Within PBEsol ΔSCF on r²SCAN+rVV10 geometries, an N atom (in a molecule with no bond to the surface; bonded to 2 H and C; accepting an H bond from O, donating 2 H bonds to O) of intact adsorbed aniline on α-cristobalite SiO2(101) with 2.4 OSiMe3 and 2.4 OH per nm² (coverage 0.61 per nm²) (remark: its lab check passed, but had no case like this; one of several forms of this termination) is found to have a BE(N 1s) relative to E_vac of the surface prior to adsorption (single-line experimental calibration) of 403.92 eV.